{"compound": "OsGaAl", "space_group": "#107", "method": "PBEsol", "average volume per atom [Å³ per atom]": 13.8}
{"compound": "K2NaNbO4", "space_group": "I-4", "method": "PBEsol", "remark": "doubtful", "directionally averaged hole effective mass (harmonic mean) [m₀]": 4.309}
{"compound": "Rb₃K₃Te₂F₂", "space_group": "#69", "method": "r2SCAN+D3(BJ)-ATM", "directionally averaged hole effective mass (harmonic mean) [m₀]": 0.692, "Γ-point frequency of the computational cell's topmost phonon branch [cm-1]": 245.2}
{"compound": "Li6OTe2", "space_group": "P-3m1", "method": "PBEsol", "static k value": 16.1}
{"compound": "Li₂ZnSiS₄", "space_group": "#31", "method": "rev-vdW-DF2", "remark": "doubtful: it includes the strain energy of another functional's geometry", "E_form [eV/atom]": -1.12}
{"compound": "RbSiH2", "space_group": "C2", "method": "WC", "theoretical lowest direct band-gap energy E_dir [eV]": 2.311}
{"compound": "BaYZn₂Ge₂", "space_group": "#164", "method": "PBEsol", "C33 [GPa]": 83.46, "C44 [GPa]": 39.78, "intraband plasma frequency ωp (isotropic average) [eV]": 3.477, "ωp (basal plane) [eV]": 4.005, "free-carrier plasma energy in the c direction [eV]": 2.045, "direction-averaged ρλ [10⁻¹⁶ Ω m²]": 17.56}
{"compound": "FrCs₃Br₄", "space_group": "#65", "system": "-2.25% biaxial strain parallel to (010), zero out-of-plane strain", "method": "r2SCAN+D3(BJ)-ATM", "strain energy [meV per atom]": 6.014, "mean in-plane normal stress in the tension-positive convention [GPa]": -0.946}